Calculated properties

compound	symmetry	functional	average volume per atom [Å^3/atom]
tetragonal RbAs4F13	I-4	r²SCAN	16